DFT results

Calculations on stannite ZnCu₂SiTe₄ (space group I4̄2m, no. 121) with r²SCAN+rVV10 yield a largest coupling of a longitudinal thickness vibration of 0.1 %, a largest longitudinal piezoelectric strain coefficient of 1.1 pC/N, a largest longitudinal piezoelectric stress coefficient of 0.09 C/m², a largest transverse coefficient e31,f of a clamped film of 0.09 C/m², a largest longitudinal piezoelectric voltage coefficient of 10.0 mV m/N and a largest harvesting figure e31,f²/ε of 0.1 GPa.
With r²SCAN+rVV10, we obtain for HgZn3Te4 (space group I-42m) a largest coupling of a longitudinal thickness vibration of 0.0 %, a largest longitudinal piezoelectric strain coefficient of 0.385 pC/N, a largest longitudinal piezoelectric stress coefficient of 0.02 C/m², a largest transverse coefficient e31,f of a clamped film of 0.03 C/m², a largest longitudinal piezoelectric voltage coefficient of 3.5 mV m/N and a largest harvesting figure e31,f²/ε of 0.0 GPa.
With r²SCAN+rVV10, with HSE06's ε∞, we obtain for AlGd₃O₆ (space group Cmc2₁, no. 36) a largest coupling of a longitudinal thickness vibration of 0.2 %, a largest longitudinal piezoelectric voltage coefficient of 18.5 mV m/N, a largest harvesting figure e31,f²/ε of 1.1 GPa and a largest coupling of a shear thickness vibration of 1.4 %.
With r²SCAN, we obtain for germanium disulfide (GeS₂) (space group I4̄2d, no. 122) a largest coupling of a longitudinal thickness vibration of 0.1 %, a largest longitudinal piezoelectric strain coefficient of 2.3 pC/N, a largest longitudinal piezoelectric stress coefficient of 0.06 C/m², a largest transverse coefficient e31,f of a clamped film of 0.16 C/m², a largest longitudinal piezoelectric voltage coefficient of 32.3 mV m/N and a largest harvesting figure e31,f²/ε of 0.3 GPa.
With r²SCAN, we obtain for ScAsO₃ (space group R3m, no. 160) a largest coupling of a longitudinal thickness vibration of 7.5 %, a largest longitudinal piezoelectric strain coefficient of 13.6 pC/N, a largest transverse coefficient e31,f of a clamped film of 0.70 C/m², a largest longitudinal piezoelectric voltage coefficient of 139.8 mV m/N, a hydrostatic piezoelectric coefficient of 4.31 pC/N and a least principal strain coefficient in a field along the polar axis of 1.2 pC/N.
With r²SCAN, we obtain for BaBAsO₅ (space group P3₁21, no. 152) a largest coupling of a longitudinal thickness vibration of 0.2 %, a largest longitudinal piezoelectric strain coefficient of 1.8 pC/N, a largest longitudinal piezoelectric stress coefficient of 0.15 C/m², a largest transverse coefficient e31,f of a clamped film of 0.27 C/m², a largest longitudinal piezoelectric voltage coefficient of 23.6 mV m/N and a largest harvesting figure e31,f²/ε of 0.9 GPa.
With r²SCAN, we obtain for Li2HgSiO4 (space group I-42m) a largest coupling of a longitudinal thickness vibration of 2.4 %, a largest longitudinal piezoelectric strain coefficient of 5.7 pC/N, a largest longitudinal piezoelectric stress coefficient of 0.70 C/m², a largest transverse coefficient e31,f of a clamped film of 0.63 C/m², a largest longitudinal piezoelectric voltage coefficient of 53.5 mV m/N and a largest harvesting figure e31,f²/ε of 4.9 GPa.
With r²SCAN, we obtain for GaMg₂PN₄ (space group Pmn2₁, no. 31) a largest coupling of a longitudinal thickness vibration of 5.5 %, a largest longitudinal piezoelectric strain coefficient of 5.5 pC/N, a largest longitudinal piezoelectric stress coefficient of 1.23 C/m², a largest transverse coefficient e31,f of a clamped film of 1.15 C/m², a largest longitudinal piezoelectric voltage coefficient of 60.0 mV m/N and a largest harvesting figure e31,f²/ε of 15.4 GPa.
Calculations on Mg₂AsN₃ (space group Cmc2₁, no. 36) with r²SCAN yield a largest coupling of a longitudinal thickness vibration of 15.7 %, a largest longitudinal piezoelectric strain coefficient of 15.5 pC/N, a largest longitudinal piezoelectric stress coefficient of 1.82 C/m², a largest transverse coefficient e31,f of a clamped film of 1.56 C/m², a largest longitudinal piezoelectric voltage coefficient of 120.0 mV m/N and a largest harvesting figure e31,f²/ε of 21.9 GPa.
Calculations on Ti₂ErNaO₆ (space group Pmc2₁, no. 26) with r²SCAN+rVV10 yield a largest coupling of a longitudinal thickness vibration of 16.6 %, a largest longitudinal piezoelectric strain coefficient of 21.6 pC/N, a largest longitudinal piezoelectric stress coefficient of 4.47 C/m², a largest transverse coefficient e31,f of a clamped film of 2.59 C/m², a largest longitudinal piezoelectric voltage coefficient of 45.1 mV m/N and a largest harvesting figure e31,f²/ε of 14.0 GPa.
With r²SCAN, we obtain for Cd3BeSe4 (space group I-42m) a largest coupling of a longitudinal thickness vibration of 0.3 %, a largest longitudinal piezoelectric strain coefficient of 2.7 pC/N, a largest longitudinal piezoelectric stress coefficient of 0.16 C/m², a largest transverse coefficient e31,f of a clamped film of 0.15 C/m², a largest longitudinal piezoelectric voltage coefficient of 30.4 mV m/N and a largest harvesting figure e31,f²/ε of 0.3 GPa.
With r²SCAN+U, with HSE06's ε∞, we obtain for lithium cobalt silicate (Li₂CoSiO₄) (space group Pna2₁, no. 33) a largest coupling of a longitudinal thickness vibration of 7.7 %, a largest longitudinal piezoelectric voltage coefficient of 118.0 mV m/N, a largest harvesting figure e31,f²/ε of 8.1 GPa and a largest coupling of a shear thickness vibration of 9.1 %.
With r²SCAN, we obtain for cubic aluminum arsenide a largest coupling of a longitudinal thickness vibration of 0.0 %, a largest longitudinal piezoelectric strain coefficient of 0.7 pC/N, a largest longitudinal piezoelectric stress coefficient of 0.08 C/m², a largest transverse coefficient e31,f of a clamped film of 0.07 C/m², a largest longitudinal piezoelectric voltage coefficient of 7.67 mV m/N and a largest harvesting figure e31,f²/ε of 0.1 GPa.
Calculations on zinc-blende GeSi (space group F-43m) with r²SCAN yield a largest coupling of a longitudinal thickness vibration of 0.0 %, a largest longitudinal piezoelectric strain coefficient of 0.3 pC/N, a largest longitudinal piezoelectric stress coefficient of 0.04 C/m², a largest transverse coefficient e31,f of a clamped film of 0.04 C/m², a largest longitudinal piezoelectric voltage coefficient of 2.4 mV m/N and a largest harvesting figure e31,f²/ε of 0.0 GPa.
With r²SCAN+rVV10, we obtain for ordered Mg₀.₁₂₅Zn₀.₈₇₅O (space group P3m1, no. 156) a largest coupling of a longitudinal thickness vibration of 9.9 %, a largest longitudinal piezoelectric strain coefficient of 13.4 pC/N, a largest longitudinal piezoelectric stress coefficient of 1.36 C/m², a largest transverse coefficient e31,f of a clamped film of 1.40 C/m², a largest longitudinal piezoelectric voltage coefficient of 126.9 mV m/N and a largest harvesting figure e31,f²/ε of 22.6 GPa.
With r²SCAN+rVV10, we obtain for AgMg2GaTe4 (space group I-42m) a largest coupling of a longitudinal thickness vibration of 0.2 %, a largest longitudinal piezoelectric strain coefficient of 2.6 pC/N, a largest longitudinal piezoelectric stress coefficient of 0.10 C/m², a largest transverse coefficient e31,f of a clamped film of 0.11 C/m², a largest longitudinal piezoelectric voltage coefficient of 32.8 mV m/N and a largest harvesting figure e31,f²/ε of 0.2 GPa.
Calculations on Mg2GaSbO6 (space group R3) with r²SCAN yield a largest coupling of a longitudinal thickness vibration of 1.0 %, a largest longitudinal piezoelectric strain coefficient of 3.1 pC/N, a largest longitudinal piezoelectric stress coefficient of 0.55 C/m², a largest transverse coefficient e31,f of a clamped film of 0.53 C/m², a largest longitudinal piezoelectric voltage coefficient of 30.9 mV m/N and a largest harvesting figure e31,f²/ε of 3.0 GPa.
Calculations on ordered Ge₀.₁₂₅Si₀.₈₇₅ (space group P4̄3m, no. 215) with r²SCAN yield a largest coupling of a longitudinal thickness vibration of 0.0 %, a largest longitudinal piezoelectric strain coefficient of 0.1 pC/N, a largest longitudinal piezoelectric stress coefficient of 0.01 C/m², a largest transverse coefficient e31,f of a clamped film of 0.01 C/m², a largest longitudinal piezoelectric voltage coefficient of 0.63 mV m/N and a largest harvesting figure e31,f²/ε of 0.0 GPa.
Calculations on CdMg₂S₃ (space group Cmc2₁, no. 36) with r²SCAN yield a largest coupling of a longitudinal thickness vibration of 4.3 %, a largest longitudinal piezoelectric strain coefficient of 10.5 pC/N, a largest longitudinal piezoelectric stress coefficient of 0.52 C/m², a largest transverse coefficient e31,f of a clamped film of 0.49 C/m², a largest longitudinal piezoelectric voltage coefficient of 141.1 mV m/N and a largest harvesting figure e31,f²/ε of 3.5 GPa.
With r²SCAN, we obtain for LaZrSbO6 (space group P312) a largest coupling of a longitudinal thickness vibration of 0.1 %, a largest longitudinal piezoelectric strain coefficient of 2.2 pC/N, a largest longitudinal piezoelectric stress coefficient of 0.20 C/m², a largest transverse coefficient e31,f of a clamped film of 0.40 C/m², a largest longitudinal piezoelectric voltage coefficient of 13.6 mV m/N and a largest harvesting figure e31,f²/ε of 1.0 GPa.
With r²SCAN, we obtain for SnGa₂MgN₄ (space group Pmn2₁, no. 31) a largest coupling of a longitudinal thickness vibration of 4.0 %, a largest longitudinal piezoelectric strain coefficient of 5.1 pC/N, a largest longitudinal piezoelectric stress coefficient of 1.09 C/m², a largest transverse coefficient e31,f of a clamped film of 0.87 C/m², a largest longitudinal piezoelectric voltage coefficient of 50.0 mV m/N and a largest harvesting figure e31,f²/ε of 7.8 GPa.
Calculations on GaAgGeO₄ (space group R3c, no. 161) with r²SCAN yield a largest coupling of a longitudinal thickness vibration of 6.4 %, a largest longitudinal piezoelectric strain coefficient of 8.3 pC/N, a largest longitudinal piezoelectric stress coefficient of 0.55 C/m², a largest transverse coefficient e31,f of a clamped film of 0.35 C/m², a largest longitudinal piezoelectric voltage coefficient of 164.4 mV m/N and a largest harvesting figure e31,f²/ε of 2.9 GPa.
With r²SCAN+rVV10, we obtain for MgGeAs2 (space group I-42d) a largest coupling of a longitudinal thickness vibration of 0.1 %, a largest longitudinal piezoelectric strain coefficient of 1.3 pC/N, a largest longitudinal piezoelectric stress coefficient of 0.10 C/m², a largest transverse coefficient e31,f of a clamped film of 0.09 C/m², a largest longitudinal piezoelectric voltage coefficient of 11.8 mV m/N and a largest harvesting figure e31,f²/ε of 0.1 GPa.
With r²SCAN+rVV10, we obtain for La3GaO6 (space group Cmc21) a largest coupling of a longitudinal thickness vibration of 0.0 %, a largest longitudinal piezoelectric strain coefficient of 1.94 pC/N, a largest longitudinal piezoelectric stress coefficient of 0.09 C/m², a largest transverse coefficient e31,f of a clamped film of 0.30 C/m², a largest longitudinal piezoelectric voltage coefficient of 12.9 mV m/N and a largest harvesting figure e31,f²/ε of 0.6 GPa.
Calculations on stannite-type GaZn₂CuS₄ with r²SCAN yield a largest coupling of a longitudinal thickness vibration of 0.1 %, a largest longitudinal piezoelectric strain coefficient of 1.3 pC/N, a largest longitudinal piezoelectric stress coefficient of 0.13 C/m², a largest transverse coefficient e31,f of a clamped film of 0.12 C/m², a largest longitudinal piezoelectric voltage coefficient of 16.1 mV m/N and a largest harvesting figure e31,f²/ε of 0.2 GPa.
With a symmetry test for piezoelectricity, we obtain for HfV2O6 (space group C2/m) a largest coupling of a longitudinal thickness vibration of 0.0 %, a largest longitudinal piezoelectric strain coefficient of 0.0 pC/N, a size of the longitudinal piezoelectric coefficient d along c of 0.0 pC/N, a largest longitudinal piezoelectric stress coefficient of 0.00 C/m², a largest transverse coefficient e31,f of a clamped film of 0.00 C/m² and a largest longitudinal piezoelectric voltage coefficient of 0.0 mV m/N.
Calculations on Zr₅Sc₂O₁₃ (space group R3, no. 146) with r²SCAN yield a largest coupling of a longitudinal thickness vibration of 0.6 %, a largest longitudinal piezoelectric strain coefficient of 2.9 pC/N, a largest longitudinal piezoelectric stress coefficient of 0.73 C/m², a largest transverse coefficient e31,f of a clamped film of 0.24 C/m², a largest longitudinal piezoelectric voltage coefficient of 9.4 mV m/N and a largest harvesting figure e31,f²/ε of 0.2 GPa.
With r²SCAN, with HSE06's ε∞, we obtain for ZrMnO₃ (space group R3c, no. 161) a largest coupling of a longitudinal thickness vibration of 0.4 %, a largest longitudinal piezoelectric voltage coefficient of 17.7 mV m/N, a largest harvesting figure e31,f²/ε of 2.9 GPa and a largest coupling of a shear thickness vibration of 2.3 %.
With r²SCAN+U, with HSE06's ε∞, we obtain for KBaGdMo3O12 (space group C2) a largest coupling of a longitudinal thickness vibration of 0.0 %, a largest longitudinal piezoelectric voltage coefficient of 12.7 mV m/N, a largest harvesting figure e31,f²/ε of 0.1 GPa and a largest coupling of a shear thickness vibration of 0.1 %.
With r²SCAN+U, with HSE06's ε∞, we obtain for lithium cobalt phosphate (LiCoPO₄) (space group Cc, no. 9) a largest coupling of a longitudinal thickness vibration of 3.3 %, a largest longitudinal piezoelectric voltage coefficient of 123.6 mV m/N, a largest harvesting figure e31,f²/ε of 3.9 GPa and a largest coupling of a shear thickness vibration of 6.6 %.
Calculations on lanthanum gallogermanate (La₃Ga₅GeO₁₄) (space group P3, no. 143) with r²SCAN yield a largest coupling of a longitudinal thickness vibration of 0.6 %, a largest longitudinal piezoelectric strain coefficient of 5.5 pC/N, a largest longitudinal piezoelectric stress coefficient of 0.46 C/m², a largest transverse coefficient e31,f of a clamped film of 0.73 C/m², a largest longitudinal piezoelectric voltage coefficient of 33.0 mV m/N and a largest harvesting figure e31,f²/ε of 3.3 GPa.
With r²SCAN+rVV10, we obtain for wurtzite magnesium selenide (space group P6₃mc, no. 186) a largest coupling of a longitudinal thickness vibration of 4.6 %, a largest longitudinal piezoelectric strain coefficient of 11.1 pC/N, a largest longitudinal piezoelectric stress coefficient of 0.48 C/m², a largest transverse coefficient e31,f of a clamped film of 0.43 C/m², a largest longitudinal piezoelectric voltage coefficient of 160.0 mV m/N and a largest harvesting figure e31,f²/ε of 2.9 GPa.